Computed values

A-type lanthanum sesquioxide, Sb dopant on a La site, charge -1, spin 1/2, about Cs symmetry; HSE06 (remark: this charge is never the stable one); N↑ − N↓ summed over all La atoms: 0.11 electrons; N↑ − N↓ summed over all O atoms: 0.42 electrons; N↑ − N↓ summed over all Sb atoms: 0.47 electrons